First-principles data

HSE06 predicts that L10 CoFe has a N(E) within ~0.4 eV of E_F of 0.152 states/eV per atom, an electron spin polarization in an energy window around E_F of 63.12 %, a frequency of the highest optical mode at Γ in the computed cell of 302.0 cm⁻¹ and a largest single-site spin moment (m_max) of 3.337 μ_B. Experiment gives Fe0.5Co0.5 (alloy) an ordered moment of 2.9 μB (for Fe, neutron diffraction).

r2SCAN gives CdSr2I6 [C2/m] (lattice fixed to that of Sr2MgI6) a calculated energy band gap of 2.8 eV.

r2SCAN gives WSi5C6 [P3m1] a theoretical density of 5.095 g/cm^3, a mean nearest-neighbour (NN) spacing of 1.897 Å, an a of 3.088 Å, a lattice parameter c of 15.64 Å and an average nearest-neighbor distance at the 4-coordinate W site of 2.042 Å.

PET-OMAD-S (machine-learned potential) predicts that ordered InP0.6Sb0.4 [R3m] has an elastic modulus C44 of 21.58 GPa, a Poisson's ratio (Voigt–Reuss–Hill average) of 0.308, an empirical-model Hv of 3.507 GPa, a longitudinal wave velocity of the polycrystalline aggregate of 3.999 km s⁻¹, a transverse elastic wave velocity in the polycrystal of 2.105 km s⁻¹ and a Debye characteristic temperature from elastic data of 228.5 K.

r2SCAN gives Ag2InAlS2Se2 [P1] a harmonic mean of the directional hole effective masses of 0.505 m0.

PBEsol predicts that PbCaSr2Te4 [P2/m] (ε_[001] = +0.5%, uniaxial) has a low-frequency dielectric constant of 17.

r2SCAN gives AuLaOS [Cmme] (remark: doubtful) an average electron effective mass of 0.37 m0.

PBEsol gives chalcopyrite ZnSiP2 (ε_[110] = -2%, uniaxial) (remark: doubtful) an ε_∞ (isotropic average) of 10.87 and a zero-frequency electronic refractive index (directional average) of 3.296. Measurements on unstrained ZnSiP2 (I-42d) find an electronic permittivity of 9.26 (in the basal plane, 300 K, infrared reflectivity) and a refractive index of 3.06 (at 900 nm, in the basal plane, 300 K).

MACE-MPA-0 (machine-learned potential) predicts that Au5Mo [Cmmm] (remark: not the ground state) has a polycrystalline shear modulus in the Voigt-Reuss-Hill approximation of 31.76 GPa, a Young's modulus E in the Hill approximation of 88.79 GPa, a Poisson's ratio (Voigt–Reuss–Hill average) of 0.398, a longitudinal wave velocity of the polycrystalline aggregate of 3.331 km s⁻¹, a transverse elastic wave velocity in the polycrystal of 1.372 km s⁻¹ and a Debye characteristic temperature from elastic data of 177.3 K.

PET-OMAD-S+D3(BJ) (machine-learned potential) predicts that RbCuS [I4/mmm] (started as I4/mmm) has an atomic volume of 29 A^3/atom.

HSE06 predicts that Pb2Rh [I4/mcm] has a N(E) within ~0.2 eV of E_F of 0.398 states/eV per atom.

AM05 predicts that LiHf [P4/nmm] has an atomic volume of 21 A^3/atom.

BEEF-vdW gives AuAg2Ti [Fmmm] an atomic volume of 18 A^3/atom.

r2SCAN predicts that Mg6S2Te3Se [P1] has an average electron effective mass of 0.22 m0.

r²SCAN+D3(BJ) gives ordered SnS1.5Se0.5 [P-1] (+0.8% equibiaxial strain in (100)) an atomic volume of 24 A^3/atom.

HSE12 gives V3WC4 [P-6m2] (lattice fixed to that of WMo3C4) a calculated energy band gap of 0.0 eV.

HSE06 predicts that MoGeO2 [R-3m] (ε_[11-20] = -2%, uniaxial) has an atomic volume of 11 A^3/atom.

HSE12s gives Y3PdAg2 [P-3m1] (on the lattice of Y3PdZn2) a N(E) within ~0.2 eV of E_F of 0.540 states/eV per atom.

PET-MAD-S 1.6 (machine-learned potential) predicts that ordered Sn0.25Ge0.75Te2 [P-4] (remark: doubtful: it relaxed to a cell whose proportions differ from the given one's by over 8%) has a polycrystalline shear modulus in the Voigt-Reuss-Hill approximation of 10.09 GPa, a Young's modulus E in the Hill approximation of 24.79 GPa, an elastic modulus C11 of 25.65 GPa, an elastic modulus C12 of 2.17 GPa, an elastic modulus C13 of 16.38 GPa and an elastic modulus C33 of 31.83 GPa.

PET-OMat-S+D3(BJ) (machine-learned potential) predicts that CsK3H4 [I4/mmm] has a ΔE_f of -0.2 eV per atom.

LDA predicts that Be3CdS3Se [Pmm2] has an atomic volume of 17 A^3/atom.

PBEsol gives CaScNi2As2 [P-3m1] an elastic modulus C33 of 89.29 GPa, an elastic modulus C44 of 43.91 GPa, an isotropically averaged Drude plasma energy of 3.529 eV, a free-carrier plasma energy in the ab plane of 4.147 eV, a c-axis Drude plasma frequency of 1.723 eV and a ρ × λ (directional average) of 16.70 10⁻¹⁶ Ω m².

HSE06 gives WMnSrBaO6 [F-43m] a net magnetization of 0.5 Bohr magnetons per atom.

PBEsol gives Y2Se3 [P21/m] a ΔE_f of -1.9 eV per atom.

SCAN gives MgHgSn2As3P [P1] (remark: doubtful: it includes the strain energy of another functional's geometry) a mixing enthalpy with respect to I-4 MgHgSn2As4 and I-4 MgHgSn2P4 of 2.089 meV per atom.

r2SCAN gives Rh5Ti3 [P4/mmm] a N(E) within ~0.2 eV of E_F of 0.810 states/eV per atom.

r2SCAN predicts that ZnBaO2 [Cmcm] (+1% equibiaxial strain in (010)) has a Tr(κ_L)/3 at 300 K of 4.561 W/(m K) and a mean κ_lat of the monoisotopic crystal at T = 300 K of 4.586 W/(m K).

PBEsol predicts that TaLi7O6 [R3] (ε_[0001] = +1.2%, uniaxial) has an elastic strain energy of 0.591 meV per atom and an axial stress under uniaxial loading (tensile positive) of 1.723 GPa.

PBEsol predicts that AlTlMn4 [Cmmm] has a Debye characteristic temperature from elastic data of 435.3 K.

LDA predicts that hexagonal ZnTe [P6_3mc] (+2.4% equibiaxial strain in (0001)) has an elastic strain energy of 10.77 meV per atom and a ⟨σ_∥⟩ (tension positive) of 2.616 GPa.

PBEsol predicts that Al5InP6 [R3] has a bulk modulus B of 83 GPa.

MACE-MPA-0 (machine-learned potential) predicts that Pb4CGe3 [P-4m2] (-3% equibiaxial strain in (001)) has an atomic volume of 28 A^3/atom.